Calculated properties

Formula	Space group	Functional	Hydrostatic bulk modulus [GPa]
Cu₂V₆O₁₅	P-1, no. 2	r²SCAN+U	75.5